DFT results

According to r²SCAN+U, Co5O8As in F-43m, #216 has a formation enthalpy of -1.29 eV atom⁻¹.

At the r²SCAN+U level, ZnCuO2 in Pna2_1, #33 shows a formation enthalpy of -1.11 eV atom⁻¹.